Simulation summary

W (110), bare, HfCl4 adsorbed on a full inhibitor layer of isopropanol (bound by iPrOH → C3H7O* + ½ H2; 4.0 per nm²), less one molecule per cell,, 1.48 nm² surface unit cell by r2SCAN+rVV10 → d_min(Hf_molecule–H_inhibitor) 3.06 Å, z-position of the precursor Hf relative to the top heavy atom of the undisturbed layer 3.0 Å, net QTAIM (Bader) charge of the adsorbed species -0.02 e